DFT results

Within r2SCAN+rVV10, the reaction Na-O + H2O → Na-OH + H-O of one molecule with one Na-O bond in amorphous phase of Na₂Si₂O₅ (at one 2.48 Å bond picked for a low transition state, with the attacked Na bonded to 4 O, and the leaving O to 1 Si and 3 Na at angles of 96°, 120° and 121° to the bond, before the molecule comes) (remark: a learned potential made the glass) is found to have a q_Bader(attacked Na) of 0.89 e and a Bader charge on the leaving O atom of -1.63 e.